Compound; Space group; System; Method; Remark; Result
reaction Ti(CH3C(CH2)CH3)(N(CH3)2)2Cl* → Ti(N(CH3)2)2Cl* + CH3C(CH2)CH3* on Al-terminated Al3Ti(110); -; -; harmonic transition-state theory on r2SCAN+rVV10//rev-vdW-DF2; "the same calculation in rev-vdW-DF2 missed its lab check on barriers; may include the slab's own magnetism"; "log10(kf/s⁻¹) at 200 °C 9.4; log10(kf/s⁻¹) at 300 °C 10.3; log10(kf/s⁻¹) at 400 °C 10.9; log10 of the reverse rate constant in s⁻¹ at 300 °C, per site at unit coverages 3.3"
a-Al2O3 with a surface OH coverage of 7.2 per nm²; -; "reaction [C6H5N]H* + Mo(NtBu)2(NMe2)2 → [C6H5N]Mo(NtBu)2(NMe2)* + HNMe2 (Mo(NtBu)2(NMe2)2 = bis(tert-butylimido)bis(dimethylamido)molybdenum) at a full inhibitor layer of aniline (bound by aniline + OH* → C6H6N* + H2O; 4.5 per nm²), less one molecule per cell,, supercell area 1.11 nm², p_gas = 10 Pa"; transition-state theory on ωB97M-V//r2SCAN+rVV10; "not checked against measurements; crowded by its periodic images; one patch of a glass that a learned potential made; the slab has a lower form; with estimated vibrations"; "Arrhenius activation energy Ea with the adsorbed state as initial state, T = 250 °C 2.40 eV; log10 of the forward rate constant from the adsorbed state (s⁻¹) at 250 °C -12.9"
the gas-phase dissociative electron attachment e⁻ + HN3 → NNN⁻ + H; -; parent molecule: hydrazoic acid; B2GP-PLYP-D3(BJ)//ωB97X-D3(BJ); not checked against measurements; minimum energy thermochemically required for the reaction at 0 K 1.03 eV
amorphous Ta3N5 network; -; reaction Ta-N + H2O → Ta-OH + H-N of one molecule with one Ta-N bond, breaking one 1.93 Å bond picked so that both TS and product lie low in energy, where the target Ta has 6 bonds to N and the outgoing N has 2 to Ta meeting at 145°; r2SCAN+rVV10; "a learned potential made the glass; the attacked bond doesn't fully break"; "calculated E_LUMO − E_HOMO at Γ for the TS cell 1.72 eV; calculated Γ–Γ gap of the periodic cell in the product configuration 1.70 eV"
aqueous C10H18N2O8²⁺; -; "singlet, protonated at amine N ×2 and carboxyl O ×4; ligand, in any protonation state: ethylenediaminetetraacetate"; ωB97M-V/SMD//B3LYP-D4 with no outer waters; -; "highest occupied molecular orbital (HOMO) energy -11.295 eV; LUMO energy (may be a diffuse state) 0.673 eV; ΔG_solv (implicit solvent) -843.2 kJ mol⁻¹; dipole moment (origin at the center of mass) 4.21 D"
hydroxylated monoclinic HfO2(-111), with 2.3 terminal OH and 2.3 bridging OH per nm²; -; "band of the Hf-O stretch of OH bonded to Hf (mixed with the torsion of OH bonded to Hf; one mode per cell) at the reacting site before the step O-H* + SiMe3Cl → O-SiMe3* + HCl, 1.3 nm² cell"; GGA-PBEsol; such values missed their lab check in r2SCAN+rVV10; ν̃_harm 508 cm⁻¹
dissociation of SiHBr2I⁻ into SiHBr2⁻ and I in the gas phase; -; -; ωB97M-V//ωB97X-D3(BJ); not checked against measurements; energy change on dissociation at 0 K 1.55 eV
nickel disilicide; Fm-3m; randomly located carbon interstitial defects (C_i), N_defects/N_sites = 12.1/100, static ions, directional average; r2SCAN + Kubo-Greenwood on PBEsol geometries; "not checked against measurements; the lattice partly rebuilt itself on relaxing; a cell changed shape, which a film might not allow"; "residual resistivity ρ0 261 μΩ·cm; specific residual resistivity of the defects ρ0/c 22 μΩ cm per % of sites"
Al(C2H5)Cl adsorbed on NiAl(110) exposing both Al and Ni atoms; -; -; optB88-vdW//rev-vdW-DF2; the same calculation in rev-vdW-DF2 missed its lab check; formation energy referenced to solid Al and gas-phase CH4, HCl and H2 -1.24 eV
single gas-phase pair of neutral Na and In atoms; -; head-on impact, CM-frame energies, lowest electronic state obtained; scalar-relativistic CCSD(T); not checked against measurements; "apsis of the collision at 1000 eV 0.508 Å; apsis of the collision at 3000 eV 0.3383 Å"
the gas-phase ligand exchange In(CH3)3 + SiCl4 → In(CH3)2Cl + SiCl3CH3; -; -; ωB97X-D3(BJ); -; "reaction entropy ΔSr (298 K, 1 bar) 1.3 J/(mol K); ΣZPE(products) − ΣZPE(reactants) 5.5 kJ mol⁻¹"
BHOC(CF3)(CHC(CF3)(O)) adsorbed on the Rh(111) surface; -; -; RPBE//rev-vdW-DF2; the same calculation in rev-vdW-DF2 missed its lab check; formation energy with gas-phase BH3, H2O, CH4, HF and H2 molecules as reference 9.61 eV
uncovered Mo(110) surface; -; "reaction Me* + H* → CH4 (ligand's removal by adsorbed hydrogen; following CH4 → Me* + H*), 1.12 nm² simulation cell"; r2SCAN+rVV10; "not checked against measurements; a higher saddle may lie on the way"; "forward reaction barrier, Ea,fwd 1.58 eV; activation energy of the reverse reaction starting from the adsorbed products 0.64 eV"
an isolated pair of neutral Li and Kr atoms; -; lowest electronic state found, spin-unrestricted; scalar-relativistic r2SCAN; -; "expectation value of S² at a separation of 2.4 Å 0.75; expectation value of S² at a separation of 2.6 Å 0.75; expectation value of S² at a separation of 2.8 Å 0.75; expectation value of S² at a separation of 3 Å 0.75; expectation value of S² at a separation of 3.25 Å 0.75"
Si; Fd-3m; Pb on Si's site at the Lomer edge dislocation, Burgers vector 1/2⟨110⟩, line along ⟨110⟩, glide plane (001), core structure: 5/7 ring, one defect per 15.4 Å of line; HSE06 on r2SCAN geometries; "the same calculation in r2SCAN missed its lab check; the crystal between the cell's cores is strongly sheared"; "binding energy to the dislocation (positive = attractive) at a Fermi level 0.23 eV above the VBM 1.23 eV; binding energy to the dislocation (positive = attractive) at a Fermi level 0.93 eV above the VBM 1.23 eV"
electron-impact ion-pair formation from gas-phase Mo(NH2)4 yielding Mo(NH2)3⁺ and NH2⁻; -; -; CCSD(T)//ωB97X-D3(BJ); not checked against measurements; minimum energy thermochemically required for the reaction at 0 K 9.01 eV
gas-phase oxidative-addition pathway from Co(CH2CHCH2)(CO)2 + SiH4 to CoH(CH2CHCH2)(SiH3)(CO)2; -; -; ωB97X-D3(BJ); the bond is only partly broken in the product; "distance in the product between the formerly bonded Si and H atoms 1.87 Å; BO_Mayer(Si–H) of the broken bond in the product 0.31; product Co-Si bond length (bond formed by the reaction) 2.26 Å; Co-Si Mayer BO (bond formed, product) 0.70; product Co-H bond length (bond formed by the reaction) 1.50 Å; Co-H Mayer BO (bond formed, product) 0.57"
the reaction HI* + Cl* → HCl* + I* on Co(0001); -; -; harmonic transition-state theory on rev-vdW-DF2; this method missed its lab check on barriers; "200 °C forward rate constant per site at unit coverages, log10(k/s⁻¹) 12.2; 300 °C forward rate constant per site at unit coverages, log10(k/s⁻¹) 12.2; 400 °C forward rate constant per site at unit coverages, log10(k/s⁻¹) 12.2; log10 of the reverse rate constant in s⁻¹ at 300 °C, per site at unit coverages 8.9"
Al3Sc; Pm-3m; O trapped at a vacancy of Sc, O next to 3 Al, including the vacancy's formation, O taken from O2 gas, removed Sc referred to the pure element; r2SCAN+rVV10 on rescaled r2SCAN geometries; not checked against measurements; "dissolution energy neglecting zero-point vibrations -0.83 eV; zero-point-corrected dissolution energy (zero-point term from r²SCAN) -0.80 eV"
insertion channel of the gas-phase SiF2 + TaI5 reaction leading to Ta(SiF2I)I4; -; -; collision theory for hard spheres 5 Å across; "not checked against measurements; no saddle was found, and the real rate may be far lower; may be far slower at low pressure"; "upper limit to log₁₀ k at 100 °C (high-pressure limit, k in cm³ molecule⁻¹ s⁻¹) -9.5; upper limit to log₁₀ k at 200 °C (high-pressure limit, k in cm³ molecule⁻¹ s⁻¹) -9.5; upper limit to log₁₀ k at 300 °C (high-pressure limit, k in cm³ molecule⁻¹ s⁻¹) -9.5; upper limit to log₁₀ k at 400 °C (high-pressure limit, k in cm³ molecule⁻¹ s⁻¹) -9.4"
tungsten carbide; P-6m2; hydrogen atoms randomly occupying carbon lattice sites, 11.8 defects per 100 lattice sites, i.e. 24% of the C sublattice; r2SCAN on PBEsol geometries; not fully relaxed; "approximate relative contribution of tungsten to the PDOS at EF 95 %; approximate relative contribution of carbon to the PDOS at EF 5 %; approximate relative contribution of hydrogen to the PDOS at EF 0.0 %"
[Ni(C7H5O2)(H2O)5]⁺ dissolved in water; -; "octahedral, triplet, ligand bound by 1 carboxyl O; ligand, in any protonation state: benzoate"; ωB97M-V/SMD//B3LYP-D4 with 12 explicit outer waters; -; total IAO charge on the outer water molecules 0.34 e
alpha-quartz silica; -; Si-site Tc, charge +2, spin 1/2, about C2 symmetry, nucleus: Si with 4 O at 1.58 to 1.73 Å, 3.26 Å from the atom with the most spin, mean of 2 alike; HSE06; the isotropic part lacks core polarization; "isotropic hyperfine constant a(²⁹Si) -9.57 MHz; axial spin-dipolar term b of the ²⁹Si A-tensor (A∥ = a_iso + 2b) -1.43 MHz"
gas-phase reaction Ta(nBu)Cl4 → TaHCl4 + C4H8; -; C4H8: 1-butene; r2SCAN-D4//PBE0-D3(BJ); "not checked against measurements; the saddle lies below the separated products"; one-step activation enthalpy at 298 K 89.4 kJ mol⁻¹